Computed values

Crystal	Symmetry	Case	Functional	Remark	Change in the rigid work of separation per Li atom (from the pure crystal's) [eV]	Peak traction (in rigid separation, estimated at r2SCAN's peak opening) [GPa]	Relative change in the peak traction (from the pure crystal's, estimated at r2SCAN's peak opening) [%]
Mo	Im-3m	(100) cleavage through a layer of substitutional Li on Mo sites, 2.52 Li per nm² or 1 per 4 primitive cells of the plane, neutral cell, cut between atomic planes 1.58 Å apart	r2SCAN+rVV10 on r2SCAN geometries	not checked against measurements; r2SCAN probably overstates the clean faces' magnetism	-2.91	39.4	-11.7